First-principles data

crystal  system  method  shortest Ag-Mo distance [Å]  Bader charge of the Ag solute [e]  expansion normal to the boundary, relative to the clean one [Å]
Ag impurity at the bcc Mo Σ9 (114)[1-10] symmetric tilt GB  substituting for Mo, 1.19 solute atoms per nm²  r2SCAN  2.78  -0.34  0.04